Simulation summary

- Sr2Ta5O9 (space group P4/mmm): DFT-r2SCAN DOS within ~0.4 eV of E_F 0.157 states/eV per atom
- Zr₆TiBi₂ (space group P31m, no. 157), neutral bismuth-site vacancy, 27-atom supercell: DFT-HSE06 (remark: doubtful: the average over energy may be far from the value at the Fermi level itself, and can even change the other way) DOS within ~0.4 eV of E_F 0.583 states/eV per atom
- In₂Ga₂BAs₅ (space group R3m, no. 160): DFT-PBEsol DOS within ~0.4 eV of E_F 0.060 states/eV per atom
- IrCu₂Al₃ (space group P4/mmm, no. 123), neutral aluminum-on-copper antisite, 24-atom supercell: DFT-r2SCAN DOS within ~0.4 eV of E_F 0.288 states/eV per atom
- AgNi₅Te₈ (space group I4̄m2, no. 119), neutral silver-on-nickel antisite (4-fold site), 28-atom supercell: DFT-HSE06 DOS within ~0.4 eV of E_F 0.499 states/eV per atom
- Fe₅NiB₆ (space group Amm2, no. 38), neutral iron-site vacancy (site 1 of 3), 36-atom supercell: HSE12 DOS within ~0.4 eV of E_F 0.176 states/eV per atom, degree of spin polarisation around E_F -10.97 %, net spin magnetic moment per cell 29.92 μ_B, maximum local spin moment 2.550 μ_B
- TiRhAs (space group P31m, no. 157): DFT-HSE06 DOS within ~0.4 eV of E_F 0.440 states/eV per atom
- La₂Ru₂GeSi (space group P4mm, no. 99): DFT-HSE06 DOS within ~0.4 eV of E_F 0.562 states/eV per atom